When As1 Na6 P1 S8 [Pm] is calculated with r2SCAN+rVV10, the calculated direct band gap is 2.570 eV.
When Sn3Zr2SSe9 [P3m1] (+3% uniaxial strain along [11-20]) is calculated with HSEsol, the calculated Eg is 0.81 eV.
When Al1 Rh7 [Fm-3m] is calculated with TPSS (remark: doubtful: it includes the strain energy of another functional's geometry), the ΔEf is -0.27 eV per atom.
We ran PBEsol+DMFT on PdNi2In [P4/mmm] (+2% biaxial strain in the (001) plane) and found that its largest lasting magnetic moment of any d shell in the paramagnetic regime is 0.307 μB, its largest instantaneous d-shell magnetic moment is 1.008 μB and its ratio of the quasiparticle effective mass to the band mass is 2.213.